Simulation summary

DFT-r2SCAN gives MnAu6Ge (I4/mmm) an average Bader volume of Mn of 11.2 Å3, an average Bader volume of Au of 19.0 Å3 and an average Bader volume of Ge of 14.9 Å3.

r2SCAN+rVV10 predicts that La₆Sb₃P₂Se (C2/m, no. 12) has an average Bader volume of La of 23.6 Å3, an average Bader volume of Sb of 42.7 Å3, an average Bader volume of P of 34.6 Å3 and an average Bader volume of Se of 34.7 Å3.

r2SCAN+rVV10 predicts that La₈As₃SeS₄ (R-3m, no. 166) has an average Bader volume of La of 22.9 Å3, an average Bader volume of As of 34.0 Å3, an average Bader volume of Se of 32.6 Å3 and an average Bader volume of S of 29.2 Å3.

DFT-r2SCAN gives Ca3YAs3 (P213) an average Bader volume of Ca of 14.3 Å3, an average Bader volume of Y of 17.0 Å3 and an average Bader volume of As of 38.2 Å3.

DFT-r2SCAN gives KAg2PS4 (I-42m) an average Bader volume of K of 20.1 Å3, an average Bader volume of Ag of 22.3 Å3, an average Bader volume of P of 10.4 Å3 and an average Bader volume of S of 26.6 Å3.

r2SCAN+rVV10 gives Au₂ScRbSb₂ (P-3m1, no. 164) an average Bader volume of Rb of 29.5 Å3, an average Bader volume of Sc of 11.7 Å3, an average Bader volume of Au of 27.9 Å3 and an average Bader volume of Sb of 33.4 Å3.

DFT-r2SCAN gives BaMgPtAg (R3m) an average Bader volume of Ba of 29.5 Å3, an average Bader volume of Mg of 8.2 Å3, an average Bader volume of Pt of 36.9 Å3 and an average Bader volume of Ag of 30.2 Å3.

r2SCAN+U gives cobaltic fluoride (CoF₃) (P4/mbm, no. 127) an average Bader volume of Co of 7.1 Å3 and an average Bader volume of F of 14.7 Å3.

DFT-r2SCAN gives Pt₈Rh₂Cr (C2/m, no. 12) an average Bader volume of Cr of 9.3 Å3, an average Bader volume of Rh of 13.5 Å3 and an average Bader volume of Pt of 15.9 Å3.

DFT-r2SCAN gives Ir₂RuY₄ (R-3m, no. 166) an average Bader volume of Y of 15.8 Å3, an average Bader volume of Ru of 23.8 Å3 and an average Bader volume of Ir of 34.5 Å3.

r2SCAN+U gives Cu3NiO(PO4)2 (P21/c) an average Bader volume of Cu of 10.1 Å3, an average Bader volume of Ni of 9.1 Å3, an average Bader volume of P of 2.7 Å3 and an average Bader volume of O of 12.7 Å3.

r2SCAN+rVV10 predicts that Ga₃InK₂I₆ (C2/m, no. 12) has an average Bader volume of K of 22.2 Å3, an average Bader volume of In of 32.5 Å3, an average Bader volume of Ga of 25.3 Å3 and an average Bader volume of I of 51.4 Å3.

r2SCAN+rVV10 predicts that HgFr₄P₂ (R-3m, no. 166) has an average Bader volume of Fr of 47.0 Å3, an average Bader volume of Hg of 34.7 Å3 and an average Bader volume of P of 43.2 Å3.

DFT-r2SCAN predicts that Ta8NbMo2 (C2/m) has an average Bader volume of Ta of 17.4 Å3, an average Bader volume of Nb of 16.7 Å3 and an average Bader volume of Mo of 18.3 Å3.

r2SCAN+rVV10 gives K₅Fr₂O₂Br₃ (I4/mmm, no. 139) an average Bader volume of Fr of 45.8 Å3, an average Bader volume of K of 21.5 Å3, an average Bader volume of O of 20.2 Å3 and an average Bader volume of Br of 45.9 Å3.

DFT-r2SCAN gives IrAu3Zn4 (P4/mmm) an average Bader volume of Ir of 18.4 Å3, an average Bader volume of Au of 19.6 Å3 and an average Bader volume of Zn of 10.8 Å3.

DFT-r2SCAN predicts that Rh₅Ni (Pmmm, no. 47) has an average Bader volume of Ni of 10.5 Å3 and an average Bader volume of Rh of 13.9 Å3.

DFT-r2SCAN predicts that BaZnP2 (I4/mmm) has an average Bader volume of Ba of 25.8 Å3, an average Bader volume of Zn of 13.0 Å3 and an average Bader volume of P of 26.1 Å3.

r2SCAN+U gives Fe₃WP₆O₂₄ (R3, no. 146) an average Bader volume of Fe of 7.2 Å3, an average Bader volume of W of 8.4 Å3, an average Bader volume of P of 2.8 Å3 and an average Bader volume of O of 16.1 Å3.

DFT-r2SCAN gives Sn₂PdMgLa (I-4m2, no. 119) an average Bader volume of La of 24.8 Å3, an average Bader volume of Mg of 6.6 Å3, an average Bader volume of Pd of 25.9 Å3 and an average Bader volume of Sn of 31.7 Å3.

DFT-r2SCAN predicts that Zn₄MgCa₂Ge₃ (P-4m2, no. 115) has an average Bader volume of Ca of 14.5 Å3, an average Bader volume of Mg of 7.0 Å3, an average Bader volume of Zn of 19.7 Å3 and an average Bader volume of Ge of 26.1 Å3.

r2SCAN+rVV10 predicts that CuAg₂SiTe₄ (I-4, no. 82) has an average Bader volume of Ag of 24.3 Å3, an average Bader volume of Cu of 16.6 Å3, an average Bader volume of Si of 17.1 Å3 and an average Bader volume of Te of 35.9 Å3.

r2SCAN+rVV10 gives NpPaCs₂Se₆ (Fm-3m, no. 225) an average Bader volume of Cs of 37.4 Å3, an average Bader volume of Pa of 19.7 Å3, an average Bader volume of Np of 19.9 Å3 and an average Bader volume of Se of 36.5 Å3.

r2SCAN+rVV10 gives GeSb (C2/m) an average Bader volume of Ge of 23.7 Å3 and an average Bader volume of Sb of 32.6 Å3.

DFT-r2SCAN predicts that CaSr₃Ge₂ (Ibam, no. 72) has an average Bader volume of Sr of 24.7 Å3, an average Bader volume of Ca of 16.0 Å3 and an average Bader volume of Ge of 57.5 Å3.

r2SCAN+U+rVV10 predicts that Fe₂AgKI₈ (P-3, no. 147) has an average Bader volume of K of 27.6 Å3, an average Bader volume of Ag of 20.3 Å3, an average Bader volume of Fe of 14.3 Å3 and an average Bader volume of I of 47.9 Å3.

r2SCAN+rVV10 gives Sn₂AcTlCl₈ (P-1, no. 2) an average Bader volume of Tl of 29.9 Å3, an average Bader volume of Ac of 24.4 Å3, an average Bader volume of Sn of 22.9 Å3 and an average Bader volume of Cl of 28.4 Å3.

DFT-r2SCAN gives AlGa₄Cu₃Ca₂ (P-4m2, no. 115) an average Bader volume of Ca of 13.9 Å3, an average Bader volume of Cu of 18.1 Å3, an average Bader volume of Ga of 21.2 Å3 and an average Bader volume of Al of 11.7 Å3.

DFT-r2SCAN gives GaCo₃Y₂ (P6₃/mmc, no. 194) an average Bader volume of Y of 15.0 Å3, an average Bader volume of Co of 16.8 Å3 and an average Bader volume of Ga of 19.2 Å3.

DFT-r2SCAN gives Tl₂Cs₄O (R-3m, no. 166) an average Bader volume of Cs of 42.4 Å3, an average Bader volume of Tl of 51.4 Å3 and an average Bader volume of O of 18.4 Å3.

DFT-r2SCAN gives Pa₅Sr₅O₁₈ (P-1, no. 2) an average Bader volume of Sr of 16.9 Å3, an average Bader volume of Pa of 15.8 Å3 and an average Bader volume of O of 15.4 Å3.

DFT-r2SCAN gives Pt₉Mg₂Ge (P4/mmm, no. 123) an average Bader volume of Mg of 4.9 Å3, an average Bader volume of Pt of 17.8 Å3 and an average Bader volume of Ge of 11.9 Å3.